DFT results

Within PBEsol+D3, SnGe2SiO8 (space group C2/m) is found to have a direction-averaged hole mass mh (harmonic mean) of 1.356 m_0.
Al4P3As (space group R3m) (+6.75% shear strain between [1-100] and [0001]) was studied in PBE, where its direction-averaged hole mass mh (harmonic mean) equals 0.328 m_0, its elastic strain energy equals 12.76 meV/atom and its tangential stress equals 2.863 GPa.
anatase-type O₂Sn (lattice fixed to that of ZrO₂) was studied in PBEsol (remark: doubtful), where its direction-averaged hole mass mh (harmonic mean) equals 5.089 m_0.
orthorhombic O₆Si₂Zr (space group C222) (+1% axial strain in the [100] direction) was studied in PBE (remark: doubtful), where its direction-averaged hole mass mh (harmonic mean) equals 2.422 m_0.